Calculations on orthorhombic Zr3Bi2Ga (Cmcm) with DFT (r2SCAN) yield a formation energy per atom of -0.38 eV atom⁻¹. Calculations on trigonal Nb2C (P-3m1) with WC (remark: doubtful) yield a Fermi velocity averaged over the Fermi surface of 2.825 10⁵ m/s. With DFT (PBEsol), we obtain for orthorhombic In2AlSb3 (Cmcm) a volume per atom of 25.5 Å^3/atom. Calculations on tetragonal Cs3AlF6 (I4/m) with DFT (PBEsol) yield a wavenumber of the lowest-lying optical phonon at the Brillouin zone centre (negative if imaginary) of 28.13 cm⁻¹, an average high-frequency dielectric constant of 2.334, a mean long-wavelength refractive index of 1.528 and a Δn (n_e − n_o) of 0.007. With rMS-RPBEl, we obtain for a sheet of Sn2SeTe an E_vac − E_CBM of 3.27 eV. With GLLB-SC, we obtain for Cd5HgSSe5 (P3m1) a conduction-band effective mass of 0.08 mₑ. With HSE12s, we obtain for tetragonal Ca3CuN2O (P4/mmm) (uniaxial [001] strain of +3%) a volume per atom of 15.1 Å^3/atom. With PET-OMat-S (machine-learned potential), we obtain for tetragonal TiNi2Si3 (I4/mmm) an elastic modulus C44 of 82.04 GPa, a ν_VRH of 0.285, a longitudinal sound velocity v_l (polycrystalline) of 7.052 km s⁻¹, a transverse wave speed c_T in a polycrystalline solid of 3.869 km s⁻¹ and a Θ_D (elastic) of 538.7 K. Calculations on tetragonal FeRh4Zn2Sn (P4/mmm) with DFT (r2SCAN) yield a formation energy per atom of -0.46 eV atom⁻¹. With DD-r2SCANH, we obtain for cubic ordered Zr0.75Ti0.25O2 (P-43m) (-2.4% (001) biaxial strain) a calculated smallest valence-to-conduction band gap at the same k-point of 5.642 eV. With DFT (r2SCAN), we obtain for tetragonal Ga2AsBi (I-42d) (under 3 GPa) a volume per atom of 25.7 Å^3/atom. With MACE-MPA-0 (machine-learned potential), we obtain for tetragonal CoPd4Sn5 (P4/mmm) a wavenumber of the lowest-lying optical phonon at the Brillouin zone centre (negative if imaginary) of 17.40 cm⁻¹. Calculations on tetragonal KAg2PS4 (I-42m) with optB88-vdW yield a calculated smallest valence-to-conduction band gap at the same k-point of 1.596 eV. Calculations on SrLaZn2Si2 (P-3m1) (+2.25% biaxial strain in the (0001) plane) with sX-LDA yield a calculated band-gap energy of 0.00 eV. With DFT (PBEsol), we obtain for cubic PbHfO3 a formation energy per atom of -2.63 eV atom⁻¹. Calculations on orthorhombic Zr3GeP (Cmcm) with DFT (PBEsol) yield a volume per atom of 19.4 Å^3/atom. With AM05, we obtain for rhombohedral Pb5HgSSe5 (R3) (remark: doubtful: it includes the strain energy of another functional's geometry) a formation energy per atom of -0.38 eV atom⁻¹. Calculations on tetragonal ZnTaNi2 (P4/mmm) (in the unit cell of MgTaNi2) with optB86b-vdW yield an average DOS within approximately ±0.2 eV of the Fermi level of 0.826 states/eV per atom and a Fermi velocity averaged over the Fermi surface of 3.142 10⁵ m/s. With SCAN, we obtain for cubic Nb6AlPb (Pm-3) an average DOS within approximately ±0.2 eV of the Fermi level of 1.290 states/eV per atom. Calculations on tetragonal Fe3Pt2Co5 (P4/mmm) with DFT (r2SCAN) yield a spin polarization P close to the Fermi level of -54.16 % and a largest on-site spin moment of 2.908 μ_B. Calculations on Rb3SbF6 (R3) (-2% biaxial strain in the (0001) plane) with hybrid DFT (HSE06) yield a conduction-band effective mass of 1.60 mₑ. With MACE-MPA-0 (machine-learned potential), we obtain for tetragonal TiAg2Al5 (I4/mmm) a formation energy per atom of -0.23 eV atom⁻¹. Calculations on monoclinic Ru3Pt2Ag (Cm) with DFT (r2SCAN) yield a distance from platinum to the closest atom in its first coordination shell of 2.616 Å and a maximum first-shell bond length around platinum of 2.829 Å. Calculations on tetragonal AuSn4 (I41/a) with PET-MAD-S 1.6 (machine-learned potential) yield a formation energy per atom of 0.07 eV atom⁻¹. Measurements on AuSn4 (phase not stated) find a formation enthalpy of -9.25 kcal/mol, or -0.0802 eV/atom (298.15 K).